Simulation summary

[DFT-LDA] SnGaCo [Ima2] (remark: doubtful: it includes the strain energy of another functional's geometry): E_mix (ref. CoSn2 and CoGa2, both I4/mcm) = 51.51 meV/atom
[r2SCAN+rVV10] Ag2Pt3 [P-3m1]: density of electronic states g(E) within roughly 0.4 eV on either side of the Fermi level = 0.762 states/eV per atom
[HSE06 hybrid DFT] V3GeO8 [Immm]: magnetic moment = 0.25 μB per atom
[GGA-PBEsol] ordered Sc2S2.5Se0.5 [C2/m]: ΔEf = -1.86 eV/atom